Simulation summary

Crystal, System, Theory, Remark, Zero-phonon line energy E_ZPL for capture of an electron by the defect with charge +1 [eV], Franck–Condon shift for electron capture at charge +1 [eV], Mean phonon energy ħω for electron capture at q = +1 [meV], Lower bound on the Huang–Rhys factor S for electron capture in charge state +1, Classical barrier for electron capture by multiphonon emission at a center of charge +1 [eV], Free-to-bound emission linewidth at 300 K (electron capture in charge state +1) [eV]
normal spinel Al2MgO4, manganese-on-aluminum substitution, r2SCAN with HSE06 band edges, this method missed its lab check on levels, 3.81, 1.46, 82, 17.7, 0.95, 0.85